{"formula": "cubic Al₁₂Co", "sg": "No. 204", "xc": "MACE-MPA-0 (machine-learned potential)", "Voigt–Reuss–Hill shear modulus [GPa]": 34.16, "E_Hill [GPa]": 89.90, "C11 [GPa]": 128.8, "C12 [GPa]": 57.83, "C44 [GPa]": 33.30, "polycrystalline Poisson's ratio ν (Hill average)": 0.316}